Na3Si5B3O16 in P63, element: Na | DFT (PBEsol) | sodium binding energy (weakest-bound atom): 4.86 eV | extraction voltage of the most weakly bound Na atom: 4.86 V | V(pristine) − V(with one vacancy) for the most weakly bound Na atom: -3.0 Å3 | change in total magnetic moment of the cell on removing one Na atom: 1 μ_B | initial Na extraction voltage: 4.86 V